Calculated properties

Ac₃CrN₅ (I4/mcm) by DFT (r2SCAN) -> closest Cr–N contact distance 1.73 Å, closest Ac–N contact distance 2.63 Å